Calculated properties

Within HSE06 on r²SCAN geometries, Si-site-doped SiGe (F-43m) with 3.7×10²⁰ S atoms per cm³ (1.56% of that sublattice) (ordered alloy at its undoped r2SCAN lattice constants, regularly spaced neutral dopants with local -43m symmetry, without spin-orbit effects) (remark: not checked against measurements; another form is close in energy, and other methods may prefer it; its carriers are neither clearly free nor bound) is found to have a conduction band velocity normalized to the undoped band's at the level one electron per dopant would reach (corrected for the dopant array's band folding) of 0.97, a spectral weight of the unfolded conduction band at the level corresponding to one electron per dopant of 82 %, a site-projected CB weight on S (at the filling level for 1 electron/dopant) of 2.7 % and a projected weight of the undoped conduction band on the atom to be replaced, at the level one electron per dopant would reach of 0.7 %. Within TASK on r²SCAN geometries, InGaZnO4 (R3m) with Mn on 11.1% of the In sites (1.4×10²¹ cm⁻³) (crystal with Ga and Zn in separate layers, periodic array of neutral dopants, at the undoped r2SCAN lattice, no spin-orbit coupling) (remark: not checked against measurements) is found to have a conduction band velocity normalized to the undoped band's at the level one electron per dopant would reach (corrected for the dopant array's band folding) of 0.96, a spectral weight of the unfolded conduction band at the level corresponding to one electron per dopant of 94 %, a site-projected CB weight on Mn (at the filling level for 1 electron/dopant) of 2.8 % and a projected weight of the undoped conduction band on the atom to be replaced, at the level one electron per dopant would reach of 2.8 %. Within TASK on r²SCAN geometries, cubic BN (F-43m) doped with C on 3.12% of the N sites (2.7×10²¹ cm⁻³) (neutral dopant in a -43m configuration, repeated periodically, cell clamped at the dopant-free r2SCAN lattice, SO coupling ignored) (remark: not checked against measurements; another form is close in energy, and other methods may prefer it) is found to have a v_doped/v_undoped (band velocity at the Fermi surface, supercell folding corrected) of 0.93, a retained spectral weight (unfolded band, Fermi surface) of 71 %, a fraction of the band's weight on carbon at the Fermi surface of 14 % and a host band weight on the substitution site before doping (at the Fermi surface) of 2.7 %.